At the r2SCAN+rVV10 level, Mo₃VS₄Se₄ in #156 shows a total magnetic moment per atom of 0.1 Bohr magnetons per atom.

At the GGA-PBE level, alpha-FeSO₄ shows a total magnetic moment per atom of 0.7 Bohr magnetons per atom.

According to GGA-PBEsol, Fe₂Co₃PtNi₆ in #6 ((010) plane strained biaxially by +1%) has a total magnetic moment per atom of 1.2 Bohr magnetons per atom.

According to GGA-PBEsol, NdOF in #166 (at the lattice parameters of GdOF) has a total magnetic moment per atom of 1.0 Bohr magnetons per atom.

At the GGA-PBEsol level, Fe₂Sb in #129 shows a total magnetic moment per atom of 1.6 Bohr magnetons per atom.

According to GGA-PBE, CrSb in #63 has a total magnetic moment per atom of 1.3 Bohr magnetons per atom.

At the LDA level, Ni₃Au in #166 (applied [11̄00]–[112̄0] shear of +2.25%) shows a total magnetic moment per atom of 0.4 Bohr magnetons per atom. In the lab, unstrained Ni0.75Au0.25 (alloy, Fm-3m) shows a saturation moment per atom of 0.32 μB (quenched solid solution, from saturation magnetisation extrapolated to 0 K).

At the LDA level, CuV2Se4 in Fd-3m (remark: not the ground state) shows a total magnetic moment per atom of 0.4 Bohr magnetons per atom.